DFT results

alpha-zirconium diiodide | r²SCAN+rVV10 | average net Bader charge per Zr atom 1.26 e | average net Bader charge per I atom -0.63 e
Sr3LaRhO6 (R-3c) | DFT (r2SCAN) | average net Bader charge per Sr atom 1.59 e | average net Bader charge per La atom 1.95 e | average net Bader charge per Rh atom 1.18 e | average net Bader charge per O atom -1.31 e
monoclinic RbMgCdF₆ (C2/m) | DFT (r2SCAN) | average net Bader charge per Rb atom 0.93 e | average net Bader charge per Mg atom 1.79 e | average net Bader charge per Cd atom 1.52 e | average net Bader charge per F atom -0.71 e
trigonal YAlTeO₆ (P3̄1c) | DFT (r2SCAN) | average net Bader charge per Y atom 2.37 e | average net Bader charge per Al atom 2.59 e | average net Bader charge per Te atom 3.47 e | average net Bader charge per O atom -1.40 e
Ruddlesden–Popper Sr₄Ru₃O₁₀ (Cmce) | DFT (r2SCAN) | average net Bader charge per Sr atom 1.62 e | average net Bader charge per Ru atom 1.83 e | average net Bader charge per O atom -1.19 e
orthorhombic Sr₃Ag₄In₄ (Immm) | DFT (r2SCAN) | average net Bader charge per Sr atom 1.39 e | average net Bader charge per Ag atom -0.80 e | average net Bader charge per In atom -0.25 e
Y8MgC4 (C2/m) | DFT (r2SCAN) | average net Bader charge per Y atom 1.39 e | average net Bader charge per Mg atom -1.38 e | average net Bader charge per C atom -2.44 e
tetragonal Ag₄SiP₈ (I4₁/a) | DFT (r2SCAN) | average net Bader charge per Ag atom 0.22 e | average net Bader charge per Si atom 2.07 e | average net Bader charge per P atom -0.37 e
monoclinic GdMo₂SbO₉ (C2/c) | DFT (r2SCAN) | average net Bader charge per Gd atom 2.32 e | average net Bader charge per Mo atom 2.75 e | average net Bader charge per Sb atom 2.02 e | average net Bader charge per O atom -1.09 e
trigonal K₃LaBi₂O₆ (P3̄m1) | DFT (r2SCAN) | average net Bader charge per K atom 0.84 e | average net Bader charge per La atom 2.17 e | average net Bader charge per Bi atom 1.57 e | average net Bader charge per O atom -1.30 e
cubic K₂PaNpO₆ (Fm3̄m) | DFT (r2SCAN) | average net Bader charge per K atom 0.85 e | average net Bader charge per Pa atom 2.95 e | average net Bader charge per Np atom 2.70 e | average net Bader charge per O atom -1.23 e
tetragonal Sr₄PdPt (P4/mmm) | DFT (r2SCAN) | average net Bader charge per Sr atom 1.19 e | average net Bader charge per Pd atom -2.28 e | average net Bader charge per Pt atom -2.48 e
triclinic Al₂RhC₄O₄Cl₇ (P1̄) | r²SCAN+rVV10 | average net Bader charge per Al atom 2.46 e | average net Bader charge per Rh atom 0.67 e | average net Bader charge per C atom 1.17 e | average net Bader charge per O atom -1.13 e | average net Bader charge per Cl atom -0.82 e
monoclinic Ac₂O₂(SO₄) (C2/c) | DFT (r2SCAN) | average net Bader charge per Ac atom 2.32 e | average net Bader charge per S atom 4.07 e | average net Bader charge per O atom -1.45 e
Y4GeSb2Te (P2/m) | r²SCAN+rVV10 | average net Bader charge per Y atom 1.73 e | average net Bader charge per Ge atom -2.01 e | average net Bader charge per Sb atom -1.73 e | average net Bader charge per Te atom -1.43 e
Sc6SbP3S2 (C2/m) | DFT (r2SCAN) | average net Bader charge per Sc atom 1.67 e | average net Bader charge per Sb atom -1.50 e | average net Bader charge per P atom -1.85 e | average net Bader charge per S atom -1.49 e